Computed values

adsorbate-free Mo(110), surface Mo atom (bonded to 10 Mo, and to C of the adsorbate; level with the adsorbate-free surface's top heavy atom; one of 3 alike) beside the adsorbed product of the step AlMe3 → AlMe2* + Me*, coverage 0.89 × 10¹⁴ cm⁻²
functional: r2SCAN on r2SCAN+rVV10 geometries
remark: the product may have lower forms
ground-state q<sub>Bader</sub>(Mo): 0.14 e
atoms-in-molecules (AIM) charge on Mo with the core vacancy present and its charge counted: -0.30 e
CLS_max − CLS_min for Mo 3d5/2 over like atoms (initial state): 0.07 eV